HSE06+D3 predicts that NbS2H (space group No. 160) has a calculated band gap of 2.5 eV.
HISS gives V2Rh2In (space group No. 139) a calculated band gap of 0.0 eV.